Computed values

[ωB97M-V/SMD//B3LYP-D4 with no outer waters] uncharged aqueous species [PtCl(OH)(H₂O)₂], square planar, singlet: net atomic charge of platinum from intrinsic atomic orbitals = 0.78 e, Cl ligand charge (IAO) = -0.56 e, IAO group charge averaged over the water ligands = 0.19 e, OH ligand charge (IAO) = -0.59 e, IAO charge on the most positive H = 0.448 e
[ωB97M-V/SMD//B3LYP-D4 with no outer waters] [Pt(NH₃)₃(H₂O)]²⁺ dissolved in water, square planar, singlet: net atomic charge of platinum from intrinsic atomic orbitals = 0.81 e, mean IAO partial charge per coordinated ammonia molecule = 0.33 e, IAO fragment charge of coordinated H2O = 0.22 e, IAO charge on the most positive H = 0.452 e